Hf2NbZn3 [P4/mmm] / r2SCAN / plasma frequency: 1.72 eV / rms Fermi velocity ⟨v_F²⟩^(1/2): 2.65 ×10⁵ m/s / ρ·λ: 47.6 ×10⁻¹⁶ Ω m² / ħω_p,min: 1.55 eV / ωp,max: 2.03 eV / best-axis ρλ: 37.3 ×10⁻¹⁶ Ω m²
Hf2Pd9In [P4/mmm] / r2SCAN / In 5p orbital occupancy per atom: 1.9 / band center ε_5p − EF of occupied In states: -3.73 eV